{"compound": "Sr4CuAg3Zn2", "space_group": "No. 8", "system": "(001) plane strained biaxially by +1%", "method": "DFT-HSE06", "theoretical energy gap [eV]": 0.0}
{"compound": "CoSc2O", "space_group": "R-3m", "system": "-1% uniaxial strain along [0001]", "method": "DFT-HSE06", "theoretical energy gap [eV]": 0.0}